Calculated properties

We ran DFT-r2SCAN on zirconium-site iridium in ZrO2 (Pca21) (remark: the spin is unsure) and found that its μ_Ir in the PAW sphere at defect charge state q = +3 is 0.89 μ_B, its μ_Ir in the PAW sphere at defect charge state q = +2 is 1.52 μ_B, its μ_Ir in the PAW sphere at defect charge state q = +1 is 1.15 μ_B and its μ_Ir in the PAW sphere at defect charge state q = 0 is 0.68 μ_B.
When indium-site iridium in bixbyite In2O3 (8a site, CN = 6 (O), d_avg = 2.18 Å) is calculated with DFT-r2SCAN (remark: a lower state may be missing; the spin is unsure), the μ_Ir in the PAW sphere at defect charge state q = +1 is 0.71 μ_B.